NbP (niobium monophosphide) [I41md], substrate-free layer, 1.84 nm thick, parallel to the (100) plane, 11 atomic layers / RPBE on rescaled r2SCAN geometries (remark: functionals differ widely on its moments; another spin state competes) / largest local magnetic moment on any atom: 0.00 μ_B
TaSi2 (tantalum disilicide) [P6222], unsupported nanowire of diameter 0.87 nm with its axis along [0001], made, 27 atoms per repeat, as Ta9Si18 / PBEsol on rescaled r2SCAN geometries (remark: partly reconstructed from the ideal cut) / largest local magnetic moment on any atom: 0.13 μ_B / minimum local magnetic moment (negative if antiparallel to the largest): -0.01 μ_B / net magnetic moment per 27-atom cell (sum of atomic moments): 0.25 μ_B
TiSi2 (titanium disilicide) [Cmcm], unsupported nanowire of diameter 1.51 nm with its axis along [001], made, 45 atoms per repeat, as Ti15Si30 / r2SCAN meta-GGA (remark: magnetic here, unlike the bulk, perhaps spuriously) / largest local magnetic moment on any atom: 0.38 μ_B / minimum local magnetic moment (negative if antiparallel to the largest): -0.06 μ_B / net magnetic moment per 45-atom cell (sum of atomic moments): 0.81 μ_B